According to transition-state theory on r2SCAN+rVV10, tetrakis(dimethylamido)hafnium adsorbed on a full inhibitor layer of aniline (bound by aniline → C6H6N* + ½ H2; 3.9 per nm²), less one molecule per cell, on bare Cu(100) surface (in-plane cell area 1.01 nm², pressure of the gas 10 Pa) (remark: not checked against measurements; with estimated vibrations) has a log10 of the equilibrium site occupancy (fraction of sites) by the intact molecule at 250 °C, neglecting reactions of -5.7.
At the transition-state theory on r2SCAN+rVV10 level, the reaction O-H* + HfCp(NMe2)3 → O-Hf(C5H5)(NMe2)2* + HNMe2 (HfCp(NMe2)3 = (cyclopentadienyl)tris(dimethylamido)hafnium) on (0001)-oriented wurtzite ZnO with a hydroxyl-terminated surface carrying 5.6 bridged OH groups/nm² (in-plane cell area 1.08 nm², pressure of the gas 10 Pa) (remark: this method missed its lab check on sticking probabilities; a lower path may exist; a lower, reacted state exists; other bonds change too; the polar slab has an unscreened field) shows a log10 of the reverse rate constant in s⁻¹ at 250 °C of 8.7 and a log10 of the probability of reaction per gas-surface collision at 250 °C of 0.0.
At the r2SCAN+rVV10 level, a full inhibitor layer of (dimethylamino)dimethyl(3,3,3-trifluoropropyl)silane (bound by SiMe2(C2H4CF3)(NMe2) + H* → SiC5H10F3* + C2H7N) on a-HfO₂ (6.7 OH/nm²) (supercell area 1.19 nm², surface density 1.7 molecules per nm²) (remark: one patch of a glass that a learned potential made) shows a mean silicon-oxygen bond length to the surface of 1.64 Å, a mean Bader charge of the largest adsorbed fragment of a molecule of 0.80 e and a change in surface dipole moment per simulation cell from the uninhibited surface (positive when its positive end faces outward) of -0.01 e Å.
According to r2SCAN+rVV10, (cyclopentadienyl)tris(dimethylamido)zirconium adsorbed on a full inhibitor layer of butanethiol (bound by BuSH → C4H9S* + ½ H2; 5.6 per nm²), less one molecule per cell, on TiN(100) (clean surface) (slab cell with a surface area of 1.78 nm²) (remark: its electronic state is in doubt; the reference layer relaxed to a lower form) has a shortest H–C distance between the molecule and an inhibitor (H in the molecule, C in the inhibitor) of 2.61 Å, a z(Zr, precursor) − z(top heavy atom, undisturbed layer) of 3.1 Å and a net molecular charge in the adsorbed state (Bader partitioning) of 0.01 e.
According to transition-state theory on optB88-vdW//r2SCAN+rVV10, tricarbonyl(trimethylenemethane)ruthenium adsorbed on a full inhibitor layer of butanethiol (bound by BuSH → C4H9S* + ½ H2; 6.1 per nm²), less one molecule per cell, on bare W(110) surface (slab cell with a surface area of 1.48 nm²) (remark: not checked against measurements; the reference layer relaxed to a lower form; with estimated vibrations) has an Arrhenius activation energy of molecular desorption at 250 °C of 0.63 eV, a base-10 logarithm of the rate constant for desorption of the intact molecule in s⁻¹ at 150 °C of 10.1, a base-10 logarithm of the rate constant for desorption of the intact molecule in s⁻¹ at 250 °C of 11.5 and a base-10 logarithm of the rate constant for desorption of the intact molecule in s⁻¹ at 350 °C of 12.5.
At the transition-state theory on ωB97M-V//r2SCAN+rVV10 level, the reaction Mo(CO)6 → Mo(CO)5* + CO on (101)-oriented α-cristobalite SiO₂ with single ≡Si–OH groups at a surface concentration of 4.9 nm⁻² (in-plane cell area 1.63 nm², pressure of the gas 10 Pa) (remark: r2SCAN+rVV10 missed its lab check on sticking probabilities) shows an Arrhenius activation energy referenced to the adsorbed state at 250 °C of 1.31 eV, a log10(k/s⁻¹) from the adsorbed state at 250 °C of 0.4, a log10 of the reverse rate constant in s⁻¹ at 250 °C of 5.3 and a log10 of the probability of reaction per gas-surface collision at 250 °C of -11.8.
According to transition-state theory on optB88-vdW//r2SCAN+rVV10, the reaction [C6H6N]* + Ru(tmm)(CO)3 → [C6H6N]Ru(tmm)(CO)2* + CO (Ru(tmm)(CO)3 = tricarbonyl(trimethylenemethane)ruthenium) at a full inhibitor layer of aniline (bound by aniline + OH* → C6H6N* + H2O; 4.3 per nm²), less one molecule per cell, on a-InGaZnO₄ (6.9 OH/nm²) (in-plane cell area 1.16 nm², pressure of the gas 10 Pa) (remark: not checked against measurements; a higher saddle may lie on the way; a spectator ligand has slipped on or left its metal; one patch of a glass that a learned potential made; the slab has a lower form; with estimated vibrations) has a log10 of the net rate per site in s⁻¹ at 150 °C, for this reaction in the absence of competing ones of -28.9, a log10 of the net rate per site in s⁻¹ at 250 °C, for this reaction in the absence of competing ones of -23.5 and a log10 of the net rate per site in s⁻¹ at 350 °C, for this reaction in the absence of competing ones of -19.8.
At the transition-state theory on optB88-vdW//r2SCAN+rVV10 (no better than guessing on published processes) level, the initial uptake of bis(cyclopentadienyl)ruthenium with no inhibitor on Cl/Si(100)-(2×1) (1 Cl per dimer atom) vs a-SiO₂ (OH density 4.1 nm⁻²) (at 10 Pa precursor) (remark: r2SCAN+rVV10 missed its lab check on sticking probabilities; first steps on ideal surfaces, not a film's selectivity; one patch of a glass that a learned potential made; the limits are for a further step that takes 1 s or no time; the slab has a lower form; this approach missed its lab check on selectivity; uptake on Cl-terminated Si may be too high) shows a lower limit on log10 of the uptake rate on Cl-terminated Si normalized to that on SiO₂ at 150 °C of -33.9, a lower limit on log10 of the uptake rate on Cl-terminated Si normalized to that on SiO₂ at 250 °C of -28.4, a lower limit on log10 of the uptake rate on Cl-terminated Si normalized to that on SiO₂ at 350 °C of -25.5, a log10 uptake rate ratio (Cl-terminated Si/SiO₂, 150 °C, upper bound) of -24.9, a log10 uptake rate ratio (Cl-terminated Si/SiO₂, 250 °C, upper bound) of -21.1 and a log10 uptake rate ratio (Cl-terminated Si/SiO₂, 350 °C, upper bound) of -18.6.
According to r2SCAN+rVV10, the reaction O-[C6H12BO2]* + MoO2Cl2 → O-MoO2Cl* + [C6H12BO2]Cl at a full inhibitor layer of pinacolborane (bound by HBpin + H* → BC6H12O2* + H2; 2.7 per nm²) on a-Al₂O₃ (7.2 OH/nm²) (slab cell with a surface area of 1.11 nm²) (remark: an unconfirmed saddle; one patch of a glass that a learned potential made; the slab has a lower form) has a d(B–Cl) of the reacting pair at the TS of 1.77 Å, a d(Mo–O) of the reacting pair at the TS of 1.86 Å, a d(B–O) of the reacting pair at the TS of 2.20 Å and a d(Mo–Cl) of the reacting pair at the TS of 3.90 Å.
According to transition-state theory on optB88-vdW//r2SCAN+rVV10, the reaction Ru(EtCp)2 → C14H17Ru* + H* (by C-H scission; Ru(EtCp)2 = bis(ethylcyclopentadienyl)ruthenium) at a full inhibitor layer of butanethiol (bound by BuSH → C4H9S* + H*; 2.5 per nm²), less one molecule per cell, on TiC(100) (clean surface) (in-plane cell area 1.21 nm², pressure of the gas 10 Pa) (remark: not checked against measurements; an unconfirmed saddle; with estimated vibrations) has an Arrhenius activation energy referenced to the adsorbed state at 250 °C of 2.06 eV, a log10(k/s⁻¹) from the adsorbed state at 250 °C of -6.7, a log10 of the reverse rate constant in s⁻¹ at 250 °C of 3.5 and a log10 of forward reaction events per site per second at 250 °C, disregarding the reverse reaction of -8.4.
At the r2SCAN+rVV10 level, the reaction [C4H9S]* + MoO2Cl2 → Cl* + [C4H9S]MoO2Cl at a full inhibitor layer of butanethiol (bound by BuSH → C4H9S* + ½ H2; 5.7 per nm²) on Ru(0001), with a quarter layer of O in hcp hollows (2×2) (1.76 nm² cell) (remark: not checked against measurements) shows a ΔE_rxn (separated reactants → adsorbed products) of 0.57 eV and an overall reaction energy, separated reactants to separated products of 0.43 eV.
According to transition-state theory on rev-vdW-DF2//r2SCAN+rVV10, the reaction [C8H17O3P]H* + Hf(NMe2)4 → [C8H17O3P]Hf(NMe2)3* + HNMe2 (Hf(NMe2)4 = tetrakis(dimethylamido)hafnium) at a full inhibitor layer of octylphosphonic acid (bound by OctPO3H2 + NH2* → PC8H18O3* + NH3; 4.3 per nm²) on a-Si₃N₄ with an areal density of 4.3 per nm² for NH₂ and 4.3 per nm² for NH (in-plane cell area 1.16 nm², pressure of the gas 10 Pa) (remark: not checked against measurements; from a constrained structure, not a true saddle; its edge-sharing tetrahedra may be unusually reactive; one patch of a glass that a learned potential made; the slab has a lower form; with estimated vibrations) has an Arrhenius activation energy referenced to the adsorbed state at 250 °C of 4.48 eV, a log10(k/s⁻¹) from the adsorbed state at 250 °C of -34.6 and a log10 of the probability of reaction per gas-surface collision at 250 °C of -49.8.
According to HSE06-D3(BJ)//r2SCAN+rVV10, the reaction [C2H5O]* + Ru(tmm)(CO)3 → [C2H5O]Ru(tmm)(CO)2* + CO (Ru(tmm)(CO)3 = tricarbonyl(trimethylenemethane)ruthenium) at a full inhibitor layer of ethanol (bound by EtOH + OH* → C2H5O* + H2O; 4.5 per nm²) on hydroxylated m-ZrO₂(1̄11) slab carrying 4.5 bridging OH per nm² (slab cell with a surface area of 1.33 nm²) (remark: not checked against measurements) has a ΔE_rxn (separated reactants → adsorbed products) of 1.26 eV and an overall reaction energy, separated reactants to separated products of 1.28 eV.
At the transition-state theory on HSE06-D3(BJ)//r2SCAN+rVV10 level, H2 adsorbed on wurtzite CoO(0001) with 5.7 bridging OH per nm² (a model of cobalt's native oxide), carrying the product of MoOF4 → MoOF3* + F* (slab cell with a surface area of 1.40 nm²) (remark: not checked against measurements; the precursor's own reaction is doubtful) shows an Arrhenius activation energy of molecular desorption at 250 °C of 0.02 eV, a base-10 logarithm of the rate constant for desorption of the intact molecule in s⁻¹ at 150 °C of 12.6, a base-10 logarithm of the rate constant for desorption of the intact molecule in s⁻¹ at 250 °C of 12.7, a base-10 logarithm of the rate constant for desorption of the intact molecule in s⁻¹ at 350 °C of 12.7 and a base-10 logarithm of the rate constant for desorption of the intact molecule in s⁻¹ at 450 °C of 12.7.
According to rev-vdW-DF2//r2SCAN+rVV10, the reaction C4H9S* → C4H9* + S* at a full inhibitor layer of butanethiol (bound by BuSH → C4H9S* + ½ H2; 5.0 per nm²) on (2×1) oxygen-covered Mo(110) surface (½ ML in threefold sites) (slab cell with a surface area of 1.82 nm²) (remark: r2SCAN+rVV10 missed its lab check on layers' densities and losses) has an activation barrier of 0.94 eV.